Computed values

Calculations on LiCu2PSe4 [I-42m, no. 121] with r2SCAN (remark: doubtful) yield a hole effective mass m_h* harmonically averaged over directions of 0.407 m₀.

Calculations on YLuTi2N2O4 [C2, no. 5] with TM yield a hole effective mass m_h* harmonically averaged over directions of 0.939 m₀.

Calculations on SrPdO3 [C2/m, no. 12] with r2SCAN+D3(BJ)-ATM yield a hole effective mass m_h* harmonically averaged over directions of 2.245 m₀.

Calculations on Zr2SnPtS8 [P3m1, no. 156] with rVV10 yield a hole effective mass m_h* harmonically averaged over directions of 1.775 m₀, a G_VRH of 25.34 GPa, an E_VRH of 63.26 GPa, an elastic modulus C11 of 139.5 GPa and an elastic modulus C12 of 34.48 GPa.

Calculations on ordered Cd2Si0.5Ge0.5O4 [F-43m, no. 216] with r2SCAN yield a hole effective mass m_h* harmonically averaged over directions of 1.212 m₀.

Calculations on InSiS3 [C2/m, no. 12] with HSE06+D3(BJ) yield a hole effective mass m_h* harmonically averaged over directions of 1.098 m₀, a G_VRH of 17.34 GPa, an E_VRH of 45.20 GPa, a highest Γ-point phonon frequency of the simulation cell of 614.7 1/cm and an isotropic Poisson ratio (VRH) of 0.304.

Calculations on RbAu3S2 [P-3m1, no. 164] with r2SCAN yield a hole effective mass m_h* harmonically averaged over directions of 0.496 m₀.

With r2SCAN, we obtain for HfSn2S6 [R-3] a hole effective mass m_h* harmonically averaged over directions of 0.717 m₀.

Calculations on Lu2ScF9 [R-3, no. 148] with rev-vdW-DF2 yield a hole effective mass m_h* harmonically averaged over directions of 2.868 m₀ and an enthalpy of mixing ΔH_mix from the P-3m1 end members LuF3 and ScF3 of 4.805 meV/atom.

With LDA, we obtain for PbSi5C6 [P31m] a hole effective mass m_h* harmonically averaged over directions of 0.687 m₀.

With r2SCAN, we obtain for ordered Na0.5Li2.5H2At [C222, no. 21] a hole effective mass m_h* harmonically averaged over directions of 0.800 m₀, a highest Γ-point phonon frequency of the simulation cell of 878.8 1/cm and an enthalpy of mixing ΔH_mix from the I4/mmm end members Na3H2At and Li3H2At of 4.788 meV/atom.

Calculations on BaIn2PbCl6 [R3, no. 146] with WC yield a hole effective mass m_h* harmonically averaged over directions of 2.863 m₀.

Calculations on Ba8P4SO [C2/m, no. 12] with r2SCAN+D3(BJ)-ATM (remark: doubtful) yield a hole effective mass m_h* harmonically averaged over directions of 0.812 m₀.

With TASK, we obtain for Ga2AlAsS3 [Cm] a hole effective mass m_h* harmonically averaged over directions of 0.582 m₀.

Calculations on ScIn5N6 [P-4m2, no. 115] with TASK yield a hole effective mass m_h* harmonically averaged over directions of 0.575 m₀.

Calculations on Fr2Ag3Cl5 [C2/m, no. 12] with PBEsol (remark: doubtful) yield a hole effective mass m_h* harmonically averaged over directions of 1.504 m₀.